[r2SCAN] Pt4InB (C2/c): CIELAB lightness L* = 77, CIELAB a* = 2, yellowness (b*) = 6, chroma (C*ab) = 7
[r2SCAN+rVV10] Ba2Pt4BiSb3 (P-4m2, no. 115): CIELAB lightness L* = 75, CIELAB a* = 1, yellowness (b*) = 14, chroma (C*ab) = 14
[r2SCAN] Sr2CuAg2 (C2/m): CIELAB lightness L* = 81, CIELAB a* = -1, yellowness (b*) = 2, chroma (C*ab) = 2
[r2SCAN] MgAg2Bi (P4/mmm, no. 123): CIELAB lightness L* = 87, CIELAB a* = 1, yellowness (b*) = 0.00, chroma (C*ab) = 1